Calculated properties

phonons alone in PBEsol, with the spins held in order, at 300 K gives FeRh2Zn intermetallic (space group Fm-3m) a phonon-limited electrical resistivity at 300 K of 7.79 micro-ohm cm and an electronic mean free path ℓ (300 K, phonon scattering only) of 21.3 nm.

phonons alone in PBEsol, with the spins held in order, at 300 K predicts that ScMnNi2 intermetallic (space group Fm-3m) has a phonon-limited electrical resistivity at 300 K of 16.75 micro-ohm cm and an electronic mean free path ℓ (300 K, phonon scattering only) of 4.8 nm.

phonons alone in PBEsol, with the spins held in order, at 300 K gives L10 FePd (space group P4/mmm) a phonon-limited electrical resistivity at 300 K of 2.29 micro-ohm cm and an electronic mean free path ℓ (300 K, phonon scattering only) of 71.3 nm.

Experimentally, CoPt (ordered face-centred tetragonal, P4/mmm) has a resistivity of 27 μΩ cm (slowly cooled, 23 wt% Co, approximate value). phonons alone in PBEsol, with the spins held in order, at 300 K gives L10 CoPt (space group P4/mmm) a phonon-limited electrical resistivity at 300 K of 3.86 micro-ohm cm and an electronic mean free path ℓ (300 K, phonon scattering only) of 31.8 nm.

phonons alone in PBEsol, with the spins held in order, at 300 K gives HfFeRu2 intermetallic (space group Fm-3m) a phonon-limited electrical resistivity at 300 K of 15.48 micro-ohm cm and an electronic mean free path ℓ (300 K, phonon scattering only) of 28.5 nm.

phonons alone in PBEsol, with the spins held in order, at 300 K gives Fe2CoRh intermetallic (space group Fm-3m) a phonon-limited electrical resistivity at 300 K of 3.92 micro-ohm cm and an electronic mean free path ℓ (300 K, phonon scattering only) of 53.9 nm.

phonons alone in PBEsol, with the spins held in order, at 300 K gives antiperovskite Fe3RhN (space group Pm-3m) a phonon-limited electrical resistivity at 300 K of 29.04 micro-ohm cm and an electronic mean free path ℓ (300 K, phonon scattering only) of 2.9 nm.

phonons alone in PBEsol, with the spins held in order, at 300 K predicts that the lutetium manganese cobalt boride LuMnCoB2 (space group I-4m2) has a phonon-limited electrical resistivity at 300 K of 23.03 micro-ohm cm and an electronic mean free path ℓ (300 K, phonon scattering only) of 6.3 nm.